Computed values

- amorphous SiO2 with 4.1 Si-CH3 per nm², N atom (in a molecule with no bond to the surface; bonded to 2 H and C; donating an H bond to O) of intact adsorbed (3-aminopropyl)triethoxysilane, coverage 0.69 per nm²: PBEsol ΔSCF on r2SCAN+rVV10 geometries (remark: its lab check passed, but had no case like this; one small patch, and a learned potential made the glass) BE(N 1s) relative to E$_{vac}$ of the surface prior to adsorption (single-line experimental calibration) 403.33 eV
- bare C54-TiSi2(001), N atom (bonded to 2 Si and 2 Ti of the surface) of adsorbed atomic N, coverage 0.64 per nm²: RPBE ΔSCF on r2SCAN+rVV10 geometries (remark: its lab check passed, but had no case like this; the thin slab distorts; the surface is metastable, as it has a lower form) Fermi-referenced N 1s XPS binding energy calibrated to a single measured peak 396.75 eV
- gaseous tris(N,N'-diisopropylformamidinato)indium (In(iPr-fmd)3), N atom (bonded to 2 C and In; one of 6 alike), free molecule: HSE06 ΔSCF on r2SCAN+rVV10 geometries (remark: its lab check passed, but lacked some of these elements) binding energy E$_b$ of the nitrogen 1s level with respect to the vacuum level on a scale anchored to one measured peak 402.73 eV, N 1s chemical shift referenced to the nitrogen atom bonded to 3 H in the free NH$_3$ molecule -2.79 eV
- (0001) face of ruthenium with 25% of its hcp hollows filled by oxygen in a 2×2 superstructure, N atom (bonded to 2 H, and to 2 Ru of the surface) of intact adsorbed NH2, coverage 0.99 × 10¹⁴ cm⁻²: r2SCAN ΔSCF on r2SCAN+rVV10 geometries Fermi-referenced N 1s XPS binding energy calibrated to a single measured peak 397.89 eV